Calculated properties

compound  case  theory  remark  transition-state energy relative to that on the clean surface, both referenced to the gas phase [eV]
reaction Mo((CH3)3CN)2(N(CH3)2)2* → Mo(CH3C(CH2)(CH3)N)((CH3)3CN)(N(CH3)2)2* + H* on Si-terminated tetragonal MoSi2(112) precovered with 2.4 N(CH3)2 per nm²  supercell area of 1.65 nm²  RPBE//rev-vdW-DF2  the layer rearranges into a higher form than its reference, and a lower one may exist; the clean surface was searched harder than the layer; it binds differently on the clean surface  2.36
(CH3)2NNH2* → CH3N(CH2)NH2* + H* on ethylbenzene-precovered Ru(0001) (1.3 molecules/nm²)  1.59 nm² cell, PhEt: ethylbenzene  r²SCAN+rVV10//rev-vdW-DF2  the same calculation in rev-vdW-DF2 missed its lab check on clean surfaces' barriers; the clean surface's cell may differ in width  0.59
reaction Ti(N(CH3)2)3(Cp)* → Ti(N(CH3)2)2(Cp)* + N(CH3)2* on Si-terminated C54-TiSi2(111) precovered with 4.4 I per nm²  supercell area of 1.82 nm²  optB88-vdW//rev-vdW-DF2  the same calculation in rev-vdW-DF2 missed its lab check on clean surfaces' barriers; the layer rearranges into a higher form than its reference, and a lower one may exist; it binds differently on the clean surface  0.67
*CO2 → *CO + *O on Ir(211) predosed with oxygen to 5.5 atoms nm⁻²  supercell area of 1.09 nm²  rev-vdW-DF2  this method missed its lab check on clean surfaces' barriers; it binds differently on the clean surface  0.80
reaction MoCp(CO)2(NO)* + H* → Mo(CO)2(NO)* + CpH* on Mo(321) precovered with 10.8 H per nm²  supercell area of 1.67 nm²  rev-vdW-DF2  this method missed its lab check on clean surfaces' barriers; the layer rearranges into a higher form than its reference, and a lower one may exist; only an estimate, as no saddle converged; the clean surface's cell may differ in width; the clean surface's value is doubtful; further bonds break past the saddle  3.32
surface reaction CH3OH* → CH3* + OH* on the (211) facet of Rh precovered with 1.7 acac nm⁻²  1.78 nm² cell, acac: acetylacetonate  r²SCAN+rVV10//rev-vdW-DF2  the same calculation in rev-vdW-DF2 missed its lab check on clean surfaces' barriers; the slab's lower magnetic state isn't used; the clean surface's cell may differ in width  0.00
RhCl(CO)* dissociating into RhCl* and CO* on Si-terminated RhSi (MnP type) (011) (indexed with b < a < c) precovered with 15.2 Si per square nanometre  supercell area of 1.58 nm²  r²SCAN+rVV10//rev-vdW-DF2  the same calculation in rev-vdW-DF2 missed its lab check on clean surfaces' barriers; the barrier may be too high, as the path starts above the reactants' lowest state; the clean surface was searched harder than the layer; the clean surface's value is doubtful  -0.18
formation of H* and I* from HI* on Si-terminated tetragonal WSi2(112) precovered with 14.5 × 10¹⁴ O atoms/cm²  supercell area of 1.24 nm²  RPBE//rev-vdW-DF2  the layer has a lower arrangement that the search missed; the barrier may be too high, as the path starts above the reactants' lowest state; the surface itself rearranges; the layer rearranges into a higher form than its reference, and a lower one may exist; may include a further rebuilding of the surface; the clean surface's value is doubtful  2.23
Si2Cl6* → SiCl2SiCl3* + Cl* on Ni/Si-terminated NiSi(111) with 1.3 iPr-amd per nm²  1.54 nm² cell, iPr-amd: N,N'-diisopropylacetamidinate  RPBE//rev-vdW-DF2  the clean surface's cell may differ in width  -0.21
the reaction Al(N(CH3)2)3* → Al(N(CH3)2)2* + N(CH3)2* on Al-terminated RuAl(100) precovered with 1.9 dmbd per nm²  1.61 nm² cell, dmbd: 2,3-dimethylbutadiene  optB88-vdW//rev-vdW-DF2  the same calculation in rev-vdW-DF2 missed its lab check on clean surfaces' barriers; the layer rearranges into a higher form than its reference, and a lower one may exist; it binds differently on the clean surface  2.88
SiH3Cl* → SiH3* + Cl* over Si-terminated CoSi2(111) in the presence of 3.4 acetylacetonate (acac) per nm²  1.49 nm² cell, acac: acetylacetonate  rev-vdW-DF2  this method missed its lab check on clean surfaces' barriers; the layer has a lower arrangement that the search missed; the surface itself rearranges; the layer rearranges into a higher form than its reference, and a lower one may exist; only an estimate, as no saddle converged; the clean surface's cell may differ in width; it binds differently on the clean surface  -0.05
reaction NiCp(NO)* → Ni(Cp)* + NO* on Al/Ni-terminated NiAl(110) precovered with 12.8 Al per nm²  supercell area of 0.94 nm²  r²SCAN+rVV10//rev-vdW-DF2  the same calculation in rev-vdW-DF2 missed its lab check on clean surfaces' barriers; the surface itself rearranges; it binds differently on the clean surface  -0.78
step TiI4* + Al* → TiI3* + AlI* on Al-terminated Al3Ti(110) at a pre-existing Al coverage of 17.1 per nm²  supercell area of 1.4 nm²  RPBE//rev-vdW-DF2  the surface itself rearranges; only an estimate, as no saddle converged; the top lies below the separated reactants or products  1.10
O loss from MoO2Cl2* to give MoOCl2* and O* on the Si-terminated (110) facet of Mo3Si already carrying 5.9 I adatoms per nm²  supercell area of 1.35 nm²  RPBE//rev-vdW-DF2  the barrier may be far too high, as the path may not begin at the reactant's lowest pose; the saddle has no imaginary mode on a rigid slab; the layer rearranges into a higher form than its reference, and a lower one may exist; it binds differently on the clean surface  2.89
reaction Co(acac)3* → Co(CH3C(O)CHC(CH2)O)(acac)2* + H* on Co/Si-terminated CoSi(100) precovered with 5.1 Cl per nm²  1.56 nm² cell, acac: acetylacetonate  RPBE//rev-vdW-DF2  it binds differently on the clean surface  3.68
decomposition of SiH2Cl2* to SiHCl2* + H* on Ru/Si-terminated RuSi(110) in the CsCl structure type, preloaded with 14.4 Si/nm²  supercell area of 0.97 nm²  rev-vdW-DF2  this method missed its lab check on clean surfaces' barriers; it binds differently on the clean surface  1.75
Cl loss from SiH3Cl* to give SiH3* and Cl* on the Si-terminated (111) facet of NiSi2 already carrying 15.6 Ni adatoms per nm²  supercell area of 1.15 nm²  optB88-vdW//rev-vdW-DF2  the same calculation in rev-vdW-DF2 missed its lab check on clean surfaces' barriers; it binds differently on the clean surface  -1.49
elementary step SiH3N(CH3)2* → N(CH3)2* + SiH3* over the Si termination of NbSi2(10-12) in the presence of preadsorbed chlorine (9.1 atoms/nm²)  supercell area of 1.53 nm²  RPBE//rev-vdW-DF2  the layer has a lower arrangement that the search missed; the surface itself rearranges; the layer rearranges into a higher form than its reference, and a lower one may exist; the search may have missed a lower arrangement of the layer; may include a further rebuilding of the surface; it binds differently on the clean surface  2.61